Compound & Space group & System & Theory & Remark & Result \\
\hline
bismuth gallium telluride BiGaTe & Cm, monoclinic & antimony incorporated on the tellurium sublattice (Sb_{Te}), site 2a at 0.25 0 0.68 & r2SCAN+rVV10 with HSE06 band edges & - & (-/0) acceptor level above the valence band 0.19 eV; (-/0) acceptor level below the conduction band 1.31 eV \\
BiSiSe3 & R-3, rhombohedral & silicon vacancy defect (Vac_{Si}), in the growth that favours it most & r2SCAN+rVV10 with HSE06 band edges & further charges may be stable & E_form at the VBM (q = -2) 1.83 eV; E_form at the VBM (q = -3) 3.44 eV; E_form at the VBM (q = -4) 5.18 eV \\
SrCrSi4O10 & P4/ncc & Cr and Sr on each other's sites, charge: 0 & r2SCAN+U & ends as another defect, in which an exchanged atom lies far from the site that it was given & antisite pair formation energy (nearby sites) 2.49 eV \\
niobium gallium carbide Nb3GaC & Cmcm, orthorhombic & Cu at infinite dilution & r²SCAN & it replaces Ga & solution energy at the solubility limit 0.20 eV; solute relaxation volume -1.8 Å³ per solute atom \\